First-principles data

Task: estimate the r2SCAN+D3(BJ)-ATM result for In3Ga3PAs5 [Cm].
Answer: formation energy from the elements -0.38 eV/atom